Computed values

Q: What does r²SCAN+rVV10 give for single-layer MoS2 with 0.7 adsorbed O atoms per nm² (1.40 nm² surface cell) (remark: from a provisional projection)?
A: The mean ICOHP of the intact back bonds to Mo before the modification (surface S bonded to 1 O of the added atoms) is -3.46 eV and the mean ICOHP of the intact back bonds to Mo after the modification (surface S bonded to 1 O of the added atoms) is -3.53 eV.

Task: estimate the transition-state theory on r²SCAN+rVV10 result for a Mo adatom on a pseudomorphic monolayer of Nb on Mo(110) (remark: not checked against measurements; the added element's arrangement is assumed).
Answer: rate per path of hopping in the easiest direction (25 °C) 1.6e+07 s⁻¹, rate per path of hopping in the easiest direction (100 °C) 1.7e+08 s⁻¹, rate per path of hopping in the easiest direction (250 °C) 2.5e+09 s⁻¹ and rate per path of hopping in the easiest direction (400 °C) 1.1e+10 s⁻¹

Q: What does r²SCAN-D4//ωB97X-D3(BJ) give for the gas-phase dissociative electron attachment e⁻ + TaF4(OiPr) → TaF4 + OiPr⁻ (remark: not checked against measurements)?
A: The thermochemical threshold energy at 0 K is 2.97 eV.

Q: What does r²SCAN-D4//ωB97X-D3(BJ) give for gaseous Ru(NH2)2 (name: diamidoruthenium) (remark: a ground state's spin is unsure)?
A: The electronic energy of the quintet relative to the triplet is 0.13 eV.

Task: estimate the DD-r²SCAN result for a missing O atom (v_O) in zircon-type hafnium silicate (net magnetization 0 μB (q = +2), 1 μB (q = +1)) (remark: one charge is never the lowest (negative U); such values missed their lab check).
Answer: relaxation energy (charge +2, from the geometry of charge +1) 2.77 eV and relaxation energy (charge +1, from the geometry of charge +2) 2.22 eV

Task: estimate the PBEsol ΔSCF on r²SCAN+rVV10 geometries result for an N atom (in C2H6N; bonded to 2 C, and to Ti of the surface) of reacted Sn(NMe2)4 (split into C6H18N3Sn (on Ti) and C2H6N (on Ti)) on bare TiN(100) (coverage 0.86 per nm²) (remark: not checked against measurements; other products may be lower).
Answer: core-level N 1s binding-energy shift (relative to N bonded to 2 C and Sn in gaseous Sn(NMe2)4, after adding the adsorbate-free surface's work function) -2.76 eV

Task: estimate the RPBE//rev-vdW-DF2 result for CH3/Rh(211) (surface cell area 1.07 nm²).
Answer: mean adsorption energy per adsorbate (negative if bound) (10.3 per nm²) -1.13 eV

Q: What does RPBE ΔSCF on r²SCAN+rVV10 geometries give for a Mo atom (in F5Mo; bonded to 5 F, and to Co of the surface) of reacted MoF6 (split into F5Mo (on Co) and F (on Co)) on Co(0001) (clean surface) (surface coverage 1.19 nm⁻²) (remark: its lab check passed, but had no case like this; its calibration, in a metal, may not carry over; other products may be lower; about the mean of a spin-split line; less sure for a transition metal in a compound)?
A: The core-level Mo 3d5/2 binding energy (from the Fermi level, calibrated to one measured line) is 229.76 eV.

Task: estimate the RPBE-D3//r²SCAN+rVV10 result for MeCHO adsorbed on amorphous SiO2 with 2.1 OSiMe3 and 2.1 OH per nm² (coverage 0.69 × 10¹⁴ cm⁻², molecular state) (remark: not checked against measurements; distant slab atoms move, so it may depend on the cell's size; one small patch, and a learned potential made the glass; the surface is metastable, as it has a lower form; at best metastable, as a reacted form is lower in r2SCAN+rVV10).
Answer: adsorption energy (negative if bound) -0.48 eV

Task: estimate the HSE06 on r²SCAN geometries result for an O vacancy holding one H (charge 0; as H on metal; the missing O was bonded to 1 In, 1 Ga and 2 Zn; nearest metals Ga at 1.6 Å, Zn at 1.9 Å, In at 2.6 Å, Zn at 2.6 Å and Zn at 3.6 Å) in amorphous indium gallium zinc oxide with an atomic ratio of In:Ga:Zn = 1:3:2 (remark: not checked against measurements; a learned potential made the glass; it may ionize in a larger cell; this form is never the stable one in HSE06).
Answer: standard deviation of the whole ESR pattern from In, Ga and H hyperfine splittings 219.7 mT, standard deviation of the whole ESR pattern from In, Ga and H hyperfine splittings (without the nucleus that adds most) 4.9 mT and participation ratio of the spin (as a share of a cell of about 170 atoms) 0.039

Task: estimate the LC-ωPBE-D3(BJ)/SMD//B3LYP-D4 result for the GeH2(SiH3)-SiH3 + OH⁻ + N(CH3)4⁺ reaction (aqueous, Ge-Si cleavage, SiGe cluster model) (direct mechanism with no adduct intermediate, 3 additional explicit waters, preformed etchant complex at 1 mol/L) (remark: this method missed its lab check; no saddle was found, so a constrained structure stands in for it).
Answer: Gibbs energy of the first transition state relative to the separated reactants (Ge-O forms, Ge-Si breaks and H transfer, 25 °C) 120.9 kJ/mol

Q: What does DFT (PBEsol) give for wurtzite ZnO with Mg on 33.3% of the cation sites ((0001) film at -3% biaxial strain, one quasi-random Zn32Mg16O48 cell) (remark: not checked against measurements)?
A: The longitudinal sound speed along c at open circuit is 7.38 km/s.

Q: What does transition-state theory on optB88-vdW//r²SCAN+rVV10 give for the reaction RuCp2 → C10H9Ru* + H* (by C-H scission; RuCp2 = bis(cyclopentadienyl)ruthenium) at a full inhibitor layer of acetylacetone (enol) (bound by Hacac → C5H7O2* + ½ H2; 2.5 per nm²), less one molecule per cell, on bare Ru(0001) slab (lateral cell area 1.57 nm², under 10 Pa of gas) (remark: not checked against measurements; assumes that the H is carried off; with estimated vibrations)?
A: The log10 of the net rate per site in s⁻¹, ignoring competing reactions (150 °C) is 4.2, the log10 of the net rate per site in s⁻¹, ignoring competing reactions (250 °C) is 3.9 and the log10 of the net rate per site in s⁻¹, ignoring competing reactions (350 °C) is 3.4.

Q: What does r²SCAN with half a core hole give for an O atom (neighbours Ga at 1.82 Å (which has 4 O), In at 2.10 Å (5 O), In at 2.45 Å (6 O)) in melt-quenched amorphous InGaZnO4 (quench rate 270 K/ps) (1 eV broadening applied, energies calibrated with the experimental ZnO peak, for defect-free quenched realization 4 after reorganising to a lower-energy structure) (remark: such values missed their lab check; a learned potential made the glass)?
A: The onset of the O K-edge absorption (where the cross-section reaches 0.25 Mb) is 531.12 eV, the centroid of the O K-edge absorption (over 528 to 548 eV) is 538.52 eV, the peak energy of the O K-edge absorption (1st of 3 peaks) is 533.1 eV, the peak energy of the O K-edge absorption (2nd of 3 peaks) is 538.5 eV and the peak energy of the O K-edge absorption (3rd of 3 peaks) is 546.9 eV.

Task: estimate the r²SCAN+rVV10//rev-vdW-DF2 result for the CHOH* → CH* + OH* step on ruthenium/silicon-terminated CsCl-type RuSi(110) (remark: the same calculation in rev-vdW-DF2 missed its lab check).
Answer: activation barrier from the adsorbed reactant 0.89 eV

Q: What does LAK + Boltzmann transport with a constant mean free path give for YB6 (yttrium hexaboride) (space group Pm-3m, No. 221) (r²SCAN geometry) (remark: the same calculation in r2SCAN missed its lab check)?
A: The apparent carrier density from the size of the mean Hall coefficient at 295 K is 2.96 ×10²² cm⁻³ and the Hall mobility at 295 K per nm of mean free path is 1.36 cm²/(V s).